Calculated properties

gaseous GeH3(NEt2), name: (diethylamino)germane; CCSD(T)//ωB97X-D3(BJ) (remark: not checked against measurements); vertical IP: 8.12 eV; adiabatic ionization energy: 7.60 eV
gaseous MoF2Cl4, name: tetrachlorodifluoromolybdenum; CCSD(T)//ωB97X-D3(BJ) (remark: not checked against measurements); vertical IP: 11.26 eV; adiabatic ionization energy: 10.33 eV
gaseous As(OH)(OiPr)2, name: hydroxydiisopropoxyarsine; ωB97M-V//ωB97X-D3(BJ) (remark: not checked against measurements); vertical IP: 9.68 eV; adiabatic ionization energy: 8.92 eV; AEA (anion consists of loosely bound fragments): 0.35 eV; E(neutral) − E(anion) at the optimised anion geometry (weakly bound fragments): 1.81 eV
gaseous Ge(hmds)(OH), name: (bis(trimethylsilyl)amido)(hydroxo)germanium; PBE0-D3(BJ)//ωB97X-D3(BJ) (remark: not checked against measurements); vertical IP: 8.46 eV; adiabatic ionization energy: 7.84 eV; electron affinity (adiabatic): 0.52 eV; anion VDE: 1.09 eV
gaseous AlMe2(CH2tBu), name: dimethyl(neopentyl)aluminium; CCSD(T)//ωB97X-D3(BJ); vertical IP: 9.23 eV; adiabatic ionization energy: 8.30 eV
gaseous GeCl3(OEt), name: trichloro(ethoxy)germane; CCSD(T)//ωB97X-D3(BJ) (remark: not checked against measurements); vertical IP: 11.11 eV; EA (vertical): 0.08 eV; electron affinity (adiabatic): 1.45 eV; anion VDE: 3.23 eV
gaseous RuH(iPr-amd)(CO)2, name: dicarbonyl(N,N'-diisopropylacetamidinato)hydridoruthenium; r²SCAN-D4//ωB97X-D3(BJ) (remark: not checked against measurements); vertical IP: 7.11 eV; adiabatic ionization energy: 6.89 eV; EA (vertical): 0.66 eV; electron affinity (adiabatic): 1.02 eV; anion VDE: 1.69 eV
gaseous Pt(OH)(Me-amd), name: (N,N'-dimethylacetamidinato)(hydroxo)platinum; PBE0-D3(BJ)//ωB97X-D3(BJ) (remark: not checked against measurements); vertical IP: 7.58 eV; adiabatic ionization energy: 7.25 eV; EA (vertical): 0.08 eV; adiabatic electron affinity (anion optimises to a rearranged structure): 1.68 eV; vertical detachment energy of the isomerized anion: 2.58 eV
gaseous GeCl3(NHMe), name: trichloro(methylamino)germane; CCSD(T)//ωB97X-D3(BJ) (remark: not checked against measurements); vertical IP: 9.94 eV; adiabatic ionization energy: 9.15 eV; electron affinity (adiabatic): 1.31 eV; anion VDE: 3.20 eV
gaseous Ti(NCO)(NMe2)3, name: tris(dimethylamido)(isocyanato)titanium; ωB97M-V//ωB97X-D3(BJ) (remark: not checked against measurements); vertical IP: 8.23 eV; adiabatic ionization energy: 7.38 eV; electron affinity (adiabatic): 1.01 eV; anion VDE: 1.67 eV
gaseous GeF4(OH2), name: aquatetrafluorogermanium; CCSD(T)//ωB97X-D3(BJ) (remark: not checked against measurements); vertical IP: 14.25 eV; EA (vertical): 0.20 eV; AEA (anion consists of loosely bound fragments): 1.46 eV; E(neutral) − E(anion) at the optimised anion geometry (weakly bound fragments): 4.18 eV
gaseous Fe(chd)(CO)3, name: tricarbonyl(1,3-cyclohexadiene)iron; ωB97M-V//ωB97X-D3(BJ) (remark: not checked against measurements; the double hybrid and the other functionals disagree); vertical IP: 7.81 eV; adiabatic ionization energy: 7.08 eV; adiabatic electron affinity (anion optimises to a rearranged structure): 0.62 eV; vertical detachment energy of the isomerized anion: 2.35 eV